Calculated properties

## Ag4Au3In2 (P-1)
r²SCAN results
unscreened free-carrier plasma energy ħω_p: 7.06 eV
minimum unscreened plasma energy over polarizations: 6.45 eV
LSPR quality factor −ε′/ε″ (λ = 633 nm): 1.3
solar absorptance of an opaque sample: 19 %
visible light transmission (VLT) through a 10 nm film: 28 %
spectral width of the hyperbolic regime: 0.00 eV

## orthorhombic Nb5Rh6Au (#71)
r²SCAN results
unscreened free-carrier plasma energy ħω_p: 3.31 eV
minimum unscreened plasma energy over polarizations: 2.74 eV
lowest plasmon energy: 12.15 eV
LSPR quality factor −ε′/ε″ (λ = 633 nm): 0.04
solar absorptance of an opaque sample: 34 %
visible light transmission (VLT) through a 10 nm film: 13 %

## orthorhombic LuNiSn4 (#65)
r²SCAN results
unscreened free-carrier plasma energy ħω_p: 4.35 eV
minimum unscreened plasma energy over polarizations: 2.53 eV
lowest plasmon energy: 14.49 eV
LSPR quality factor −ε′/ε″ (λ = 633 nm): 0.33
solar absorptance of an opaque sample: 34 %
visible light transmission (VLT) through a 10 nm film: 19 %

## tetragonal YMgPd5As2 (#123)
r²SCAN results
unscreened free-carrier plasma energy ħω_p: 3.85 eV
minimum unscreened plasma energy over polarizations: 3.36 eV
lowest plasmon energy: 13.18 eV
LSPR quality factor −ε′/ε″ (λ = 633 nm): 0.46
solar absorptance of an opaque sample: 39 %
visible light transmission (VLT) through a 10 nm film: 28 %